wurtzite ZnO in P63mc, Mg on Zn's site next to a vacancy of Zn, charge +1, spin 3/2, about Cs symmetry, nucleus: Zn with 4 O at 1.94 to 2.00 Å, 2.0 Å from the atom with the most spin, mean of 2 alike, the lower in isotropic coupling's size of 2 such by PBEsol on HSE06 geometries (remark: the isotropic part lacks core polarization) -> a_iso(⁶⁷Zn) -5.52 MHz, axial hyperfine parameter b(⁶⁷Zn) (where A∥ = a + 2b) -0.55 MHz
InGaZnO4 in #10, Mg_{Zn}–V_{Zn}, Ga and Zn ordered in rows, charge -1, spin 1/2, about C1 symmetry, nucleus: Zn with 4 O at 1.97 to 1.99 Å, 1.99 Å from the atom with the most spin by DFT-HSE06 (remark: this charge is never the stable one; the isotropic part lacks core polarization) -> a_iso(⁶⁷Zn) -15.6 MHz, axial hyperfine parameter b(⁶⁷Zn) (where A∥ = a + 2b) -1.15 MHz